Calculated properties

Si: the Si(001) surface with 1 B, 2 Cl and 1 H added, structure 44ed84 by PBEsol -> energy from the start -0.91 eV